formula  symmetry  case  method  result
Ta36AuSi17C18  P-6m2  (10-10) surface  r2SCAN  surface energy 2.01 J/m²
Sc3GaO6 (scandium gallium oxide)  R-3  -  HSE06  net magnetic moment 0.00 μB per atom
W2Be3Si (tungsten beryllium silicide)  R-3m  -  r2SCAN  shear modulus 166 GPa; Young's modulus 404 GPa
BaCaTi2O6 (barium calcium titanium oxide)  R3  ion: H, by: interstitial, directions: 3  a learned potential (on structures that it relaxed and DFT didn't)  migration barrier for interstitial H in all three directions, by a learned potential 0.41 eV